Simulation summary

crystal & space group & system & functional & remark & result \\
\hline
AlCo & Pm$\bar{3}$m, no. 221 & under a constant hydrostatic pressure of 4 GPa, in tension along [100], other stresses relaxed, stress and strain counted from the hydrostatic state & RPBE & past the first instability in r2SCAN & true tensile stress (at 57.5% tensile strain) 43.7 GPa; true tensile stress (at 60% tensile strain) 44.0 GPa; true tensile stress (at 62.5% tensile strain) 44.0 GPa; true tensile stress (at 65% tensile strain) 43.8 GPa; true tensile stress (at 67.5% tensile strain) 43.4 GPa; true tensile stress (at 70% tensile strain) 42.7 GPa \\
NiSi & Pnma, no. 62 & MnP-type structure, axes b < a < c, in uniaxial strain normal to (001), lateral lattice held & GGA-PBEsol & not well converged with the k-mesh, so an early peak may not be real & true tensile stress (at 1.2% tensile strain) 2.93 GPa; true tensile stress (at 3% tensile strain) 6.97 GPa; true tensile stress (at 6% tensile strain) 12.6 GPa; true tensile stress (at 9% tensile strain) 16.8 GPa \\
Ru & Fm-3m & in uniaxial strain normal to (111), lateral lattice held & GGA-PBEsol & past the first instability in r2SCAN & true tensile stress (at 24% tensile strain) 55.6 GPa; true tensile stress (at 27% tensile strain) 53.5 GPa \\
ScAl$_3$ & Pm$\bar{3}$m, no. 221 & L12 structure, in uniaxial strain normal to (110), lateral lattice held & GGA-PBEsol & - & true tensile stress (at 1.2% tensile strain) 2.24 GPa; true tensile stress (at 3% tensile strain) 5.12 GPa; true tensile stress (at 6% tensile strain) 8.56 GPa; true tensile stress (at 9% tensile strain) 10.5 GPa; true tensile stress (at 12% tensile strain) 11.5 GPa; true tensile stress (at 15% tensile strain) 12.5 GPa \\
Ge & Fd$\bar{3}$m, no. 227 & ordered C-for-Ge substitution (1 per 16 Ge sites), neutral Ge15C cell of symmetry F-43m, in tension along [111], other stresses relaxed & RPBE & - & true tensile stress (at 1% tensile strain) 1.18 GPa; true tensile stress (at 2.5% tensile strain) 2.80 GPa; true tensile stress (at 5% tensile strain) 5.29 GPa; true tensile stress (at 7.5% tensile strain) 7.21 GPa; true tensile stress (at 8.8% tensile strain) 7.80 GPa; true tensile stress (at 10% tensile strain) 7.96 GPa \\
Al$_3$Zr & I4/mmm, no. 139 & D023 structure, in tension along [001], other stresses relaxed & r²SCAN & past the first instability in r2SCAN & true tensile stress (at 15% tensile strain) 20.7 GPa; true tensile stress (at 17.5% tensile strain) 21.3 GPa; true tensile stress (at 20% tensile strain) 21.2 GPa; true tensile stress (at 22.5% tensile strain) 18.9 GPa \\
InP & P6$_3$mc, no. 186 & wurtzite structure, in tension along [2-1-10], other stresses relaxed & RPBE & - & true tensile stress (at 1% tensile strain) 0.79 GPa; true tensile stress (at 2.5% tensile strain) 1.92 GPa; true tensile stress (at 5% tensile strain) 3.61 GPa; true tensile stress (at 7.5% tensile strain) 5.10 GPa; true tensile stress (at 10% tensile strain) 6.31 GPa; true tensile stress (at 12.5% tensile strain) 7.29 GPa \\
TaN & P$\bar{6}$2m, no. 189 & ε-phase structure, in tension along [2-1-10], other stresses relaxed & GGA-PBEsol & - & true tensile stress (at 15% tensile strain) 52.0 GPa; true tensile stress (at 17.5% tensile strain) 56.6 GPa; true tensile stress (at 20% tensile strain) 59.4 GPa; true tensile stress (at 20.5% tensile strain) 59.6 GPa; true tensile stress (at 20.8% tensile strain) 59.6 GPa; true tensile stress (at 21.2% tensile strain) 59.0 GPa \\
TiO$_2$ & I4$_1$/amd, no. 141 & anatase structure, in tension along [100], other stresses relaxed & r²SCAN & - & true tensile stress (at 1% tensile strain) 2.40 GPa; true tensile stress (at 2.5% tensile strain) 5.89 GPa \\
Co & P63/mmc & in uniaxial strain normal to (11-20), lateral lattice held & GGA-PBEsol & - & true tensile stress (at 1.2% tensile strain) 4.64 GPa; true tensile stress (at 3% tensile strain) 10.7 GPa; true tensile stress (at 6% tensile strain) 18.2 GPa; true tensile stress (at 9% tensile strain) 23.3 GPa \\
TaAl3 & I4/mmm & D022 structure, in uniaxial strain normal to (100), lateral lattice held & RPBE & past the first instability in r2SCAN & true tensile stress (at 18% tensile strain) 25.5 GPa; true tensile stress (at 21% tensile strain) 26.4 GPa; true tensile stress (at 24% tensile strain) 26.8 GPa; true tensile stress (at 27% tensile strain) 26.7 GPa; true tensile stress (at 30% tensile strain) 26.1 GPa \\
AlTi & P4/mmm, no. 123 & L10 structure, in uniaxial strain normal to (110), lateral lattice held & GGA-PBEsol & - & true tensile stress (at 1.2% tensile strain) 2.35 GPa; true tensile stress (at 3% tensile strain) 5.54 GPa; true tensile stress (at 6% tensile strain) 9.93 GPa; true tensile stress (at 9% tensile strain) 13.3 GPa \\
Pd & Fm-3m & in tension along [100], other stresses relaxed & r²SCAN & a lower, probably false magnetic state was set aside & true tensile stress (at 1% tensile strain) 0.68 GPa; true tensile stress (at 2.5% tensile strain) 1.77 GPa; true tensile stress (at 5% tensile strain) 3.55 GPa \\
RuO$_2$ & P4$_2$/mnm, no. 136 & rutile-type structure, in tension along [001], other stresses relaxed & GGA-PBEsol & - & true tensile stress (at 1% tensile strain) 4.33 GPa; true tensile stress (at 2.5% tensile strain) 10.9 GPa; true tensile stress (at 5% tensile strain) 21.9 GPa; true tensile stress (at 7.5% tensile strain) 32.1 GPa; true tensile stress (at 10% tensile strain) 41.0 GPa; true tensile stress (at 12.5% tensile strain) 48.3 GPa \\
RuSi & Pm$\bar{3}$m, no. 221 & under a constant hydrostatic pressure of 8 GPa, in tension along [111], other stresses relaxed, stress and strain counted from the hydrostatic state & r²SCAN & past the first instability in r2SCAN & true tensile stress (at 25% tensile strain) 25.4 GPa; true tensile stress (at 27.5% tensile strain) 25.2 GPa; true tensile stress (at 30% tensile strain) 25.0 GPa; true tensile stress (at 32.5% tensile strain) 24.6 GPa \\
WS$_2$ & P6$_3$/mmc, no. 194 & 2H polytype, in tension along [0001], other stresses relaxed & optB88-vdW & - & true tensile stress (at 1% tensile strain) 0.41 GPa; true tensile stress (at 2.5% tensile strain) 0.91 GPa; true tensile stress (at 5% tensile strain) 1.48 GPa; true tensile stress (at 7.5% tensile strain) 1.76 GPa; true tensile stress (at 8.8% tensile strain) 1.83 GPa; true tensile stress (at 10% tensile strain) 1.86 GPa \\